| formula | space group | system | functional | remark | result |
|---|---|---|---|---|---|
| rhombohedral Al$_4$AgYGe$_2$(10$\bar{1}$0) slab | R$\bar{3}$m, rhombohedral | film thickness 6.1 Å | HSE06 hybrid DFT | - | work function φ 4.13 eV |
| hcp Co | - | aluminum on a lattice site, 1 in every 36 substituted | r2SCAN meta-GGA | doubtful | net spin magnetisation per cell 60.15 Bohr magnetons |